Simulation summary

When AsCsSe4Sr [P2_1/m] is calculated with r2SCAN+rVV10 shifted to the HSE06 gap, the calculated onset above band gap is 0.21 eV, the onset of direct absorption at 10 per μm is 2.90 eV, the direct absorption at 589 nm is 0.19 per μm and the efficiency of an ideal solar cell 0.5 μm thick by direct absorption is 16.8 %.

When bismuthyl nitrate [Pcca] is calculated with r2SCAN+rVV10, the hole density of states mass is 9.5 m_e, the effective density of valence states at 300 K is 7.3e+20 per cm³ and the distance to the next valence band is 0.00 eV.

When ClRhSe [P3m1] is calculated with r2SCAN+rVV10, the calculated least direct gap is 1.64 eV.

When Be2F8Rb3 [R-3m] is calculated with r²SCAN, the states at the Fermi level is 1.01 per eV per atom.

When AuRh2Sr6 [P-31m] is calculated with r²SCAN, the nearest neighbours (Sr–Rh) is 2.94 Å and the nearest neighbours (Sr–Au) is 3.19 Å.

We ran r2SCAN+U on CrF5Mn [C2/c] and found that its mean Bader basin volume (Mn) is 10.0 Å³, its mean Bader basin volume (Cr) is 7.6 Å³ and its mean Bader basin volume (F) is 14.6 Å³.

We ran r²SCAN on La2Y2In [R-3m] and found that its electrons per atom (filled shells, La 5d) is 2.2, its band centre from the Fermi level (filled shells, La 5d) is -1.04 eV, its electrons per atom (filled shells, La 4f) is 0.1, its band centre from the Fermi level (filled shells, La 4f) is -0.61 eV, its electrons per atom (filled shells, Y 4d) is 1.9 and its band centre from the Fermi level (filled shells, Y 4d) is -0.81 eV.

When Cs3Cr2SnCl9 [C2] is calculated with r2SCAN+U+rVV10, the mean electron effective mass is 0.77 electron masses.